Simulation summary

| crystal | symmetry | method | result |
|---|---|---|---|
| monoclinic IrZnCa2O6 | C2/m, no. 12 | r²SCAN | electron effective mass mn* (density of states) 4.4 mₑ; effective conduction band density of states (300 K) 2.3e+20 cm⁻³; energy of the next same-spin conduction band above the lowest conduction band 0.08 eV; hole effective mass 1.6 mₑ; m*_DOS,h 1.6 mₑ; effective density of states in the valence band at 300 K 4.9e+19 cm⁻³ |
| triclinic C13H13N3O2S | P-1, no. 2 | r2SCAN+rVV10 | electron effective mass mn* (density of states) 8.9 mₑ; effective conduction band density of states (300 K) 6.6e+20 cm⁻³; E_CB2 − E_CB1 0.04 eV; hole effective mass 12 mₑ; m*_DOS,h 9.3 mₑ; effective density of states in the valence band at 300 K 7.2e+20 cm⁻³ |
| Rb2CoF5 | Pmmm | r2SCAN+U | electron effective mass mn* (density of states) 30 mₑ; effective conduction band density of states (300 K) 4.1e+21 cm⁻³; energy of the next same-spin conduction band above the lowest conduction band 0.05 eV; m*_DOS,h 28 mₑ; effective density of states in the valence band at 300 K 3.8e+21 cm⁻³; separation of the two highest valence bands in the VBM spin channel 0.17 eV |
| orthorhombic TcRb2F7 | Pmmn, no. 59 | r²SCAN | electron effective mass mn* (density of states) 34 mₑ; effective conduction band density of states (300 K) 5.1e+21 cm⁻³; energy of the next same-spin conduction band above the lowest conduction band 0.00 eV; m*_DOS,h 28 mₑ; effective density of states in the valence band at 300 K 3.8e+21 cm⁻³; separation of the two highest valence bands in the VBM spin channel 0.00 eV |
| triclinic C10H11NO3S | P-1, no. 2 | r2SCAN+rVV10 | electron effective mass mn* (density of states) 3.2 mₑ; effective conduction band density of states (300 K) 1.4e+20 cm⁻³; E_CB2 − E_CB1 0.35 eV; hole effective mass 21 mₑ; m*_DOS,h 12 mₑ; effective density of states in the valence band at 300 K 1e+21 cm⁻³ |
| orthorhombic Ca2GeS3 | Immm, no. 71 | r²SCAN | electron effective mass mn* (density of states) 1.2 mₑ; effective conduction band density of states (300 K) 3.1e+19 cm⁻³; E_CB2 − E_CB1 1.63 eV; hole effective mass 0.46 mₑ; m*_DOS,h 3.0 mₑ; effective density of states in the valence band at 300 K 1.3e+20 cm⁻³ |
| Tl2PaU2Se6 | C2/m | r2SCAN+rVV10 | electron effective mass mn* (density of states) 2.5 mₑ; effective conduction band density of states (300 K) 9.7e+19 cm⁻³; energy of the next same-spin conduction band above the lowest conduction band 0.01 eV; E_CBM(opposite spin) − E_CBM 0.41 eV; hole effective mass 13 mₑ; m*_DOS,h 15 mₑ |
| monoclinic Np3CdCs2S8 | Cm, no. 8 | r2SCAN+rVV10 | electron effective mass mn* (density of states) 16 mₑ; effective conduction band density of states (300 K) 1.6e+21 cm⁻³; energy of the next same-spin conduction band above the lowest conduction band 0.04 eV; m*_DOS,h 15 mₑ; effective density of states in the valence band at 300 K 1.4e+21 cm⁻³; separation of the two highest valence bands in the VBM spin channel 0.07 eV |
| double perovskite YSr2SbO6 | - | r²SCAN | electron effective mass mn* (density of states) 0.45 mₑ; effective conduction band density of states (300 K) 7.6e+18 cm⁻³; E_CB2 − E_CB1 0.10 eV; hole effective mass 7.7 mₑ; m*_DOS,h 15 mₑ; effective density of states in the valence band at 300 K 1.4e+21 cm⁻³ |
| orthorhombic TiGaCs2Cl6 | Immm, no. 71 | r2SCAN+U+rVV10 | electron effective mass mn* (density of states) 15 mₑ; effective conduction band density of states (300 K) 1.4e+21 cm⁻³; energy of the next same-spin conduction band above the lowest conduction band 0.03 eV; hole effective mass 23 mₑ; m*_DOS,h 11 mₑ; effective density of states in the valence band at 300 K 8.7e+20 cm⁻³ |
| tetragonal ordered Mg0.5Cd0.25Zn0.25O | I-42m, no. 121 | r²SCAN | electron effective mass mn* (density of states) 0.28 mₑ; effective conduction band density of states (300 K) 3.7e+18 cm⁻³; E_CB2 − E_CB1 4.27 eV; hole effective mass 2.4 mₑ; m*_DOS,h 4.2 mₑ; effective density of states in the valence band at 300 K 2.1e+20 cm⁻³ |
| C15H8F5NO3 | P21 | r2SCAN+rVV10 | electron effective mass mn* (density of states) 12 mₑ; effective conduction band density of states (300 K) 1.1e+21 cm⁻³; E_CB2 − E_CB1 0.00 eV; hole effective mass 13 mₑ; m*_DOS,h 9.9 mₑ; effective density of states in the valence band at 300 K 7.8e+20 cm⁻³ |
| monoclinic FeAgRbCl5 | C2/c, no. 15 | r2SCAN+U+rVV10 | electron effective mass mn* (density of states) 16 mₑ; effective conduction band density of states (300 K) 1.6e+21 cm⁻³; energy of the next same-spin conduction band above the lowest conduction band 0.00 eV; hole effective mass 3.1 mₑ; m*_DOS,h 5.5 mₑ; effective density of states in the valence band at 300 K 3.2e+20 cm⁻³ |
| triclinic CrO5Se | P-1, no. 2 | r²SCAN | electron effective mass mn* (density of states) 3.9 mₑ; effective conduction band density of states (300 K) 1.9e+20 cm⁻³; energy of the next same-spin conduction band above the lowest conduction band 0.05 eV; hole effective mass 0.48 mₑ; m*_DOS,h 4.8 mₑ; effective density of states in the valence band at 300 K 2.6e+20 cm⁻³ |
| monoclinic C14H15BrO | P2_1, no. 4 | r2SCAN+rVV10 | electron effective mass mn* (density of states) 8.7 mₑ; effective conduction band density of states (300 K) 6.4e+20 cm⁻³; E_CB2 − E_CB1 0.00 eV; hole effective mass 12 mₑ; m*_DOS,h 8.7 mₑ; effective density of states in the valence band at 300 K 6.4e+20 cm⁻³ |
| B-Nb2O5 | C2/c | r²SCAN | electron effective mass mn* (density of states) 2.9 mₑ; effective conduction band density of states (300 K) 1.2e+20 cm⁻³; E_CB2 − E_CB1 0.08 eV; hole effective mass 3.5 mₑ; m*_DOS,h 4.6 mₑ; effective density of states in the valence band at 300 K 2.5e+20 cm⁻³ |
| tetragonal BaNdCuO5B | P4bm, no. 100 | r²SCAN | electron effective mass mn* (density of states) 1.8 mₑ; effective conduction band density of states (300 K) 6.1e+19 cm⁻³; energy of the next same-spin conduction band above the lowest conduction band 3.48 eV; hole effective mass 0.60 mₑ; m*_DOS,h 2.4 mₑ; effective density of states in the valence band at 300 K 9.1e+19 cm⁻³ |
| NaInGeSe4 | I-4 | r2SCAN+rVV10 | electron effective mass mn* (density of states) 0.29 mₑ; effective conduction band density of states (300 K) 3.9e+18 cm⁻³; E_CB2 − E_CB1 1.08 eV; hole effective mass 1.6 mₑ; m*_DOS,h 2.9 mₑ; effective density of states in the valence band at 300 K 1.3e+20 cm⁻³ |
| triclinic WFeMg2O6 | P1, no. 1 | r2SCAN+U | electron effective mass mn* (density of states) 4.9 mₑ; effective conduction band density of states (300 K) 2.7e+20 cm⁻³; energy of the next same-spin conduction band above the lowest conduction band 0.06 eV; hole effective mass 46 mₑ; m*_DOS,h 27 mₑ; effective density of states in the valence band at 300 K 3.5e+21 cm⁻³ |
| triclinic LiCoSO4F | P-1, no. 2 | r2SCAN+U | electron effective mass mn* (density of states) 33 mₑ; effective conduction band density of states (300 K) 4.7e+21 cm⁻³; energy of the next same-spin conduction band above the lowest conduction band 0.01 eV; hole effective mass 7.0 mₑ; m*_DOS,h 6.5 mₑ; effective density of states in the valence band at 300 K 4.1e+20 cm⁻³ |
| hexagonal CdLiBO3 | P-6, no. 174 | r²SCAN | electron effective mass mn* (density of states) 0.49 mₑ; effective conduction band density of states (300 K) 8.7e+18 cm⁻³; E_CB2 − E_CB1 2.14 eV; hole effective mass 2.2 mₑ; m*_DOS,h 2.1 mₑ; effective density of states in the valence band at 300 K 7.7e+19 cm⁻³ |
| C16H28Cl2Pt | P-1 | r2SCAN+rVV10 | electron effective mass mn* (density of states) 12 mₑ; effective conduction band density of states (300 K) 1.1e+21 cm⁻³; E_CB2 − E_CB1 0.05 eV; hole effective mass 24 mₑ; m*_DOS,h 15 mₑ; effective density of states in the valence band at 300 K 1.5e+21 cm⁻³ |
| C5H5ClN2 | P21/c | r2SCAN+rVV10 | electron effective mass mn* (density of states) 4.3 mₑ; effective conduction band density of states (300 K) 2.2e+20 cm⁻³; E_CB2 − E_CB1 0.00 eV; hole effective mass 3.3 mₑ; m*_DOS,h 3.8 mₑ; effective density of states in the valence band at 300 K 1.9e+20 cm⁻³ |
| monoclinic C7H9Cl2GaN | C2/m, no. 12 | r2SCAN+rVV10 | electron effective mass mn* (density of states) 10 mₑ; effective conduction band density of states (300 K) 8e+20 cm⁻³; E_CB2 − E_CB1 0.00 eV; hole effective mass 4.3 mₑ; m*_DOS,h 6.7 mₑ; effective density of states in the valence band at 300 K 4.4e+20 cm⁻³ |
| tetragonal AgLi2SbS4 | I-4, no. 82 | r²SCAN | electron effective mass mn* (density of states) 0.53 mₑ; effective conduction band density of states (300 K) 9.6e+18 cm⁻³; E_CB2 − E_CB1 1.42 eV; hole effective mass 1.7 mₑ; m*_DOS,h 5.2 mₑ; effective density of states in the valence band at 300 K 3e+20 cm⁻³ |
| Cs2Zn3PuF12 | R-3m | r²SCAN | electron effective mass mn* (density of states) 31 mₑ; effective conduction band density of states (300 K) 4.2e+21 cm⁻³; energy of the next same-spin conduction band above the lowest conduction band 0.00 eV; E_CBM(opposite spin) − E_CBM 1.12 eV; hole effective mass 1.2 mₑ; m*_DOS,h 3.1 mₑ |
| Y(HF)(BF4)2F | P21/m | r²SCAN | electron effective mass mn* (density of states) 3.9 mₑ; effective conduction band density of states (300 K) 1.9e+20 cm⁻³; E_CB2 − E_CB1 0.03 eV; hole effective mass 5.7 mₑ; m*_DOS,h 8.4 mₑ; effective density of states in the valence band at 300 K 6.1e+20 cm⁻³ |
| rhombohedral PtMgBa3O6 | R-3c, no. 167 | r²SCAN | electron effective mass mn* (density of states) 14 mₑ; effective conduction band density of states (300 K) 1.4e+21 cm⁻³; E_CB2 − E_CB1 0.00 eV; hole effective mass 3.4 mₑ; m*_DOS,h 7.4 mₑ; effective density of states in the valence band at 300 K 5e+20 cm⁻³ |
| monoclinic CeK2Br4Cl2 | C2/m, no. 12 | r2SCAN+rVV10 | electron effective mass mn* (density of states) 40 mₑ; effective conduction band density of states (300 K) 6.4e+21 cm⁻³; E_CB2 − E_CB1 0.18 eV; hole effective mass 1.7 mₑ; m*_DOS,h 3.5 mₑ; effective density of states in the valence band at 300 K 1.6e+20 cm⁻³ |
| LuBr3 | R-3 | r2SCAN+rVV10 | electron effective mass mn* (density of states) 6.7 mₑ; effective conduction band density of states (300 K) 4.3e+20 cm⁻³; E_CB2 − E_CB1 0.04 eV; hole effective mass 1.4 mₑ; m*_DOS,h 2.2 mₑ; effective density of states in the valence band at 300 K 8e+19 cm⁻³ |
| rhombohedral Dy3SmNa4S8 | R-3m, no. 166 | r²SCAN | electron effective mass mn* (density of states) 1.2 mₑ; effective conduction band density of states (300 K) 3.2e+19 cm⁻³; E_CB2 − E_CB1 0.00 eV; hole effective mass 1.1 mₑ; m*_DOS,h 2.2 mₑ; effective density of states in the valence band at 300 K 8.3e+19 cm⁻³ |
| triclinic C5H9N9O2S | P-1, no. 2 | r2SCAN+rVV10 | electron effective mass mn* (density of states) 4.9 mₑ; effective conduction band density of states (300 K) 2.8e+20 cm⁻³; E_CB2 − E_CB1 0.04 eV; hole effective mass 5.3 mₑ; m*_DOS,h 6.0 mₑ; effective density of states in the valence band at 300 K 3.7e+20 cm⁻³ |